formula & symmetry & system & theory & remark & result & measured \\
\hline
TaMo₄ & I4/m & (110) surface, 9.9-Å-thick slab & rev-vdW-DF2 & doubtful: it includes the strain energy of another functional's geometry & surface energy 3.44 J/m2 & - \\
CdZnSe₂ & P3m1 & (112̄0) surface, 4.2-Å-thick slab & PBEsol & - & ionization energy 6.04 eV & - \\
SiGeN₂O & P2₁ & - & r²SCAN & - & highest zone-centre vibration of the computed cell 1011 cm⁻¹; energy of mixing from Si2N2O and Ge2N2O in the Cmc21 structure 2.638 meV/atom & - \\
HfTiSiGeO₈ & I4̄m2 & - & PBE+U & doubtful & mean electron mass 6.78 m_e & - \\
wurtzite gallium nitride & P6₃mc & (101̄0) surface, 11.2-Å-thick slab & HSE06@PBE & - & ionization energy 6.51 eV & GaN (P63mc): ionisation energy = 7.5 eV (p-type; sum of electron affinity and band gap) \\
BaFe₂Se₃ & Cmcm & neutral vacancy on the selenium sublattice (4-fold site), 24-atom simulation cell & LDA & doubtful & mean outward shift of the defect site's first shell of neighbours -0.158 Å; largest shift of a host atom 0.165 Å & - \\
BaPtGe & P2₁3 & (001) surface, 13.7-Å-thick slab & PBE & - & density of states within about 0.2 eV of the Fermi level 0.444 states/eV per atom & - \\
ZrOs2 & P63/mmc & - & vdW-DF2 & - & density of states within about 0.4 eV of the Fermi level 0.916 states/eV per atom & - \\
Al₄As₂PSb & Cm & - & WC & doubtful: it includes the strain energy of another functional's geometry & energy of formation -0.38 eV/atom & - \\
VTiCN & R3m & tin substituting for titanium, Sn doping level: 14.3% & PBEsol & - & density of states within about 0.4 eV of the Fermi level 0.432 states/eV per atom & - \\
anhydrite II (calcium sulfate) & - & (100) surface, 10.5-Å-thick slab & r²SCAN & - & surface energy 0.35 J/m2 & - \\
Co₄GeSi₃ & R3 & neutral vacancy on the germanium sublattice, 32-atom cell, μi = μi(pure element) & LDA & - & defect formation energy 2.25 eV & - \\